Calculated properties

CsNaSeF6 (space group P312), +2% biaxial strain in the (0001) plane by DFT (PBEsol) => volume 21 Å^3/atom